Simulation summary

With PBEsol, we obtain for SrInClBr2 (space group #11) (-1.2% biaxial strain parallel to (001)) an energy relative to the unstrained structure of 0.764 meV/atom and an average in-plane stress (tensile positive) of -0.318 GPa.

Calculations on In2GaN3 (space group #164) (ε_[0001] = +0.75%, uniaxial) with r2SCAN yield an energy relative to the unstrained structure of 0.701 meV/atom and a tension-positive uniaxial stress of 2.812 GPa.

With r2SCAN, we obtain for TlInZnSiTe4 (space group #23) (ε_[100] = +1%, uniaxial) an energy relative to the unstrained structure of 0.522 meV/atom and a tension-positive uniaxial stress of 0.541 GPa.

With PET-OMat-S (machine-learned potential), we obtain for FeN4 (space group P-1) (-3% biaxial strain in the (001) plane) an energy relative to the unstrained structure of 28.53 meV/atom and an average in-plane stress (tensile positive) of -21.75 GPa.

Calculations on InGa3Te2Se2 (space group #160) (-1% biaxial strain parallel to (0001)) with PET-OMat-S+D3(BJ) (machine-learned potential) yield an energy relative to the unstrained structure of 1.418 meV/atom and an average in-plane stress (tensile positive) of -0.861 GPa.

Calculations on La3ZnIn2 (space group #123) (+2.25% biaxial strain parallel to (001)) with PET-MAD-S 1.6 (machine-learned potential) yield an energy relative to the unstrained structure of 1.561 meV/atom and an average in-plane stress (tensile positive) of 0.417 GPa.

With LDA, we obtain for stannite-type Cu2HgGeS4 (ε_[110] = -2.25%, uniaxial) an energy relative to the unstrained structure of 2.870 meV/atom and a tension-positive uniaxial stress of -2.123 GPa.

Calculations on Pd2Cl5F3 (space group #8) (-2.4% biaxial strain parallel to (001)) with CHGNet 0.3.0 (machine-learned potential) yield an energy relative to the unstrained structure of 1.738 meV/atom and an average in-plane stress (tensile positive) of -0.301 GPa.

With vdW-DF2, we obtain for ScGaAl2N4 (space group #25) (+3% biaxial strain parallel to (001)) an energy relative to the unstrained structure of 13.58 meV/atom and an average in-plane stress (tensile positive) of 5.676 GPa.

Calculations on In3BN2P2 (space group #115) (+0.75% biaxial strain parallel to (001)) with HISS+SOC yield an energy relative to the unstrained structure of 1.051 meV/atom and an average in-plane stress (tensile positive) of 1.379 GPa.

Calculations on NiAs-type magnesium telluride (space group #194) (+3% shear, axes [1-100] and [11-20]) with r2SCAN+D3(BJ)-ATM yield an energy relative to the unstrained structure of 1.834 meV/atom and a τ_shear of 0.756 GPa.

Calculations on Ge5Si3 (space group #6) (+3.6% biaxial strain parallel to (001)) with PBEsol yield an energy relative to the unstrained structure of 29.45 meV/atom and an average in-plane stress (tensile positive) of 5.680 GPa.

Calculations on hexagonal LiO (space group P63/mmc) (+2% biaxial strain in the (11-20) plane) with PET-OMat-S+D3(BJ) (machine-learned potential) yield an energy relative to the unstrained structure of 3.650 meV/atom and an average in-plane stress (tensile positive) of 3.559 GPa.

Calculations on AgCd2GaTe4 (space group #121) (+1% (001) biaxial strain, out-of-plane dimension fixed) with MS1 yield an energy relative to the unstrained structure of 1.663 meV/atom and an average in-plane stress (tensile positive) of 0.862 GPa.

Calculations on YHOSe (space group #11) (-4.5% (001) biaxial strain, out-of-plane dimension fixed) with PBEsol yield an energy relative to the unstrained structure of 39.59 meV/atom and an average in-plane stress (tensile positive) of -9.569 GPa.

With PET-OMAD-S (machine-learned potential), we obtain for V5Mo (space group #164) (+2.4% (0001) biaxial strain, out-of-plane dimension fixed) an energy relative to the unstrained structure of 16.93 meV/atom and an average in-plane stress (tensile positive) of 8.143 GPa.

Calculations on GaAl3N4 (space group R-3m) (+0.75% uniaxial strain along [1-100]) with r2SCAN yield an energy relative to the unstrained structure of 0.744 meV/atom and a tension-positive uniaxial stress of 3.896 GPa.

With PET-OMat-S (machine-learned potential), we obtain for Fe4Al3 (space group #139) (ε_[001] = +4.5%, uniaxial) an energy relative to the unstrained structure of 5.687 meV/atom and a tension-positive uniaxial stress of 3.327 GPa.

Calculations on Cs2SrCdCl6 (space group #225) (-1.6% biaxial strain parallel to (110)) with r2SCAN+D4 yield an energy relative to the unstrained structure of 2.573 meV/atom and an average in-plane stress (tensile positive) of -0.824 GPa.

With PET-MAD-S 1.6 (machine-learned potential), we obtain for titania(B) (+1% [010] uniaxial strain, lateral dimensions fixed) an energy relative to the unstrained structure of 1.130 meV/atom and a tension-positive uniaxial stress of 3.003 GPa.

Calculations on Au2Ga2Te3Se (space group C2) (-2.4% biaxial strain in the (001) plane) with r2SCAN yield an energy relative to the unstrained structure of 7.906 meV/atom and an average in-plane stress (tensile positive) of -1.848 GPa.

With MS0, we obtain for Ga2S2Te (space group #109) (+1.5% (110) biaxial strain, out-of-plane dimension fixed) an energy relative to the unstrained structure of 2.084 meV/atom and an average in-plane stress (tensile positive) of 0.994 GPa.

With r2SCAN, we obtain for Ga6P2As3Sb (space group #115) (+1% biaxial strain parallel to (001)) an energy relative to the unstrained structure of 1.736 meV/atom and an average in-plane stress (tensile positive) of 1.206 GPa.

With r2SCAN+rVV10, we obtain for zinc-blende BP (space group F-43m) (-2.4% uniaxial strain along [001]) an energy relative to the unstrained structure of 7.210 meV/atom and a tension-positive uniaxial stress of -8.098 GPa.

Calculations on In4NP3 (space group #160) (+3% (0001) biaxial strain, out-of-plane dimension fixed) with PBEsol yield an energy relative to the unstrained structure of 20.11 meV/atom and an average in-plane stress (tensile positive) of 4.428 GPa.

Calculations on InGaAl4P6 (space group #156) (-1% biaxial strain parallel to (0001)) with SevenNet-l3i5+D3(BJ) (machine-learned potential) yield an energy relative to the unstrained structure of 2.287 meV/atom and an average in-plane stress (tensile positive) of -1.781 GPa.

With MACE-MPA-0 (machine-learned potential), we obtain for NiSn4 (space group I4/mmm) (-1.2% biaxial strain in the (001) plane) an energy relative to the unstrained structure of 3.201 meV/atom and an average in-plane stress (tensile positive) of -1.810 GPa.

With r2SCAN+D3(BJ), we obtain for bismuth oxyselenide (Bi2O2Se) (space group #139) (+1% [100] uniaxial strain, lateral dimensions fixed) an energy relative to the unstrained structure of 0.963 meV/atom and a tension-positive uniaxial stress of 1.682 GPa.

With r2SCAN, we obtain for Li2AlGaI8 (space group #5) (ε_[001] = -0.75%, uniaxial) an energy relative to the unstrained structure of 0.042 meV/atom and a tension-positive uniaxial stress of -0.045 GPa.

With PET-OMAD-S (machine-learned potential), we obtain for Na2CaHfTe4 (space group #10) (-1.6% biaxial strain parallel to (001)) an energy relative to the unstrained structure of 2.956 meV/atom and an average in-plane stress (tensile positive) of -0.998 GPa.

With LDA, we obtain for Ge2As2Te5 (space group #164) (-2.25% [11-20] uniaxial strain, lateral dimensions fixed) an energy relative to the unstrained structure of 4.796 meV/atom and a tension-positive uniaxial stress of -2.627 GPa.

Calculations on SnGeO4 (space group #119) (-1.6% biaxial strain parallel to (001)) with rigid-ion Morse (force field) yield an energy relative to the unstrained structure of 6.768 meV/atom and an average in-plane stress (tensile positive) of -5.845 GPa.